First-principles data

NiAlSb (space group F-43m) | HSE06 | softest optical mode frequency at q = 0 (negative if unstable) 207.4 1/cm
GaFe3 (space group Immm) | PET-OMat-S (machine-learned potential) | softest optical mode frequency at q = 0 (negative if unstable) 152.2 1/cm
AlPt2Zr2Sb (space group I-42d) | HSE06 | softest optical mode frequency at q = 0 (negative if unstable) 102.4 1/cm
enargite-type copper thiophosphate, under biaxial strain of -1.5% in the (010) plane | GGA-PBEsol | softest optical mode frequency at q = 0 (negative if unstable) 65.46 1/cm
RuVMoC (space group P-3m1) | MACE-MPA-0 (machine-learned potential) | softest optical mode frequency at q = 0 (negative if unstable) 56.56 1/cm
BaSrPdGa (space group R3m) | GGA-PBEsol | softest optical mode frequency at q = 0 (negative if unstable) 54.50 1/cm | 300 K lattice-scattering resistivity in the basal plane 55.12 μΩ cm | phonon-limited resistivity along the c axis at room temperature 71.50 μΩ cm | λe-ph 0.585 | electronic MFP λe (T = 300 K) 3.710 nm
PtTi3B4 (space group Pmmm) | GGA-PBEsol | softest optical mode frequency at q = 0 (negative if unstable) 141.1 1/cm
NiFeF6 (space group R-3) | GGA-PBEsol | softest optical mode frequency at q = 0 (negative if unstable) 119.3 1/cm
CuBaTe2 (space group I-4m2) | r²SCAN | softest optical mode frequency at q = 0 (negative if unstable) 38.74 1/cm
MgSrAsCl (space group R3m) | GGA-PBEsol | softest optical mode frequency at q = 0 (negative if unstable) 94.19 1/cm | mean clamped-ion dielectric constant 5.978 | long-wavelength index of refraction (isotropic average) 2.445
Mo3TiS4Te4 (space group P3m1), uniaxial strain ε = -1% along [11-20] | rVV10 | softest optical mode frequency at q = 0 (negative if unstable) 14.11 1/cm
AgInSnTe3Se (space group P1) | PBE0-1/3 | softest optical mode frequency at q = 0 (negative if unstable) 41.61 1/cm
L12 TiAl3 (space group Pm-3m), +4.5% shear strain between [110] and [001] | HSEsol | softest optical mode frequency at q = 0 (negative if unstable) 265.6 1/cm
Cu2MgSiTe3Se (space group Cm) | PET-OMat-S (machine-learned potential) | softest optical mode frequency at q = 0 (negative if unstable) 45.43 1/cm
Al3B2P5 (space group Imm2) | GGA-PBEsol | softest optical mode frequency at q = 0 (negative if unstable) 102.2 1/cm | Tr(κL)/3 at room temperature 37.70 W/(m·K) | directionally averaged lattice thermal conductivity at room temperature without isotope scattering 38.05 W/(m·K)
Zn6CdS7 (space group R3m), under +1.8% shear between [11-20] and [0001] | r²SCAN | softest optical mode frequency at q = 0 (negative if unstable) 31.12 1/cm
AlGa2InP4 (space group R3m) | GGA-PBEsol | softest optical mode frequency at q = 0 (negative if unstable) 50.80 1/cm
CuRhTi (space group C2/c) | r²SCAN | softest optical mode frequency at q = 0 (negative if unstable) 62.97 1/cm
ordered Mg0.5Zn0.5Pd (space group P4/mmm) | GGA-PBEsol | softest optical mode frequency at q = 0 (negative if unstable) 108.2 1/cm | 300 K lattice-scattering resistivity in the basal plane 4.703 μΩ cm | phonon-limited resistivity along the c axis at room temperature 2.899 μΩ cm | λe-ph 0.151 | electronic MFP λe (T = 300 K) 33.23 nm
Ga4SbPBi2 (space group I-4) | MACE-MPA-0 (machine-learned potential) | softest optical mode frequency at q = 0 (negative if unstable) 51.61 1/cm
InPd2F8 (space group C2/m), uniaxial strain ε = -0.5% along [010] | r²SCAN | softest optical mode frequency at q = 0 (negative if unstable) 67.07 1/cm
Co4RhTa (space group F-43m) | MACE-MPA-0 (machine-learned potential) | softest optical mode frequency at q = 0 (negative if unstable) 96.56 1/cm
SnPd2La2As (space group P-6m2), at 2 GPa | r²SCAN | softest optical mode frequency at q = 0 (negative if unstable) 28.15 1/cm
Ni2Zr2GeSi (space group P4mm) | MACE-MPA-0 (machine-learned potential) | softest optical mode frequency at q = 0 (negative if unstable) 126.5 1/cm